TaNbO5 (space group Pm), under 8 GPa; PET-MAD-S 1.6+D3(BJ) (machine-learned potential); mean atomic volume: 12 Å³ per atom
RhCo7 (space group Fmmm); vdW-DF-cx; net magnetization: 1.5 μB per atom
In2AlAs3 (space group I-4m2); PBE+D3(BJ); mean atomic volume: 27 Å³ per atom
PbRuO4 (space group Cmmm); GGA-PBE; near-Fermi-level density of states (DOS, window half-width ≈ 0.4 eV): 0.394 states/eV per atom; largest on-site spin moment: 1.362 Bohr magnetons